{"formula": "SrPd4Si4", "case": "(100) film, about 8 Å thick (on the ordered crystal's own axes), with Ni for the outermost Pd", "xc": "r²SCAN", "density of states N(E) averaged over approximately EF ± 0.2 eV [states/eV per atom]": 0.306}
{"formula": "Hf5S6Se2Te2", "sg": "Cm", "case": "neutral Hf interstitial, 30-atom cell, from the pure elements", "xc": "r²SCAN+rVV10", "remark": "doubtful: it includes the strain energy of another functional's geometry", "formation energy [eV]": -0.63}
{"formula": "Hf2 S3 (112̄0) surface", "sg": "R3̄, #148", "case": "9.1 Å film", "xc": "r²SCAN", "density of states N(E) averaged over approximately EF ± 0.2 eV [states/eV per atom]": 0.334}
{"formula": "Mo2 S1 Se3", "sg": "Pmm2, #25", "case": "Fe atom occupying a Mo lattice site (Fe_Mo) (site 3 of 4), 1 in 8", "xc": "r²SCAN+rVV10", "ΔE_sub [eV]": 2.82}
{"formula": "Ga2 Mo1 Ti3 (1 0 0) surface", "sg": "Cmmm, #65", "case": "8.5 Å film", "xc": "TM", "remark": "doubtful: it includes the strain energy of another functional's geometry", "surface energy γ [J/m²]": 2.52}
{"formula": "I1 O6 Pt1 Rb1 (112̄0) surface", "sg": "P312, #149", "case": "10.4 Å film", "xc": "r²SCAN", "ionisation energy [eV]": 6.38}
{"formula": "Cu7 Zn2", "sg": "P6̄2m, #189", "xc": "MACE-MPA-0 (machine-learned potential)", "cell volume per atom [Å^3/atom]": 12.5}
{"formula": "Pt2 S1 Se1", "sg": "P4₂, #77", "xc": "HSE", "density ρ [g/cm³]": 11.33, "average nearest-neighbor distance [Å]": 2.371, "unit-cell parameter a [Å]": 6.588, "unit cell dimension c [Å]": 6.768, "average bond length from S to its 4 closest atoms [Å]": 2.380, "average bond length from Se to its 4 closest atoms [Å]": 2.402}